Calculated properties

compound  space group  case  theory  calculated band-gap energy [eV]
orthorhombic NbRuP(001) slab  No. 62  7.1 Å thick film  HSEsol  0.0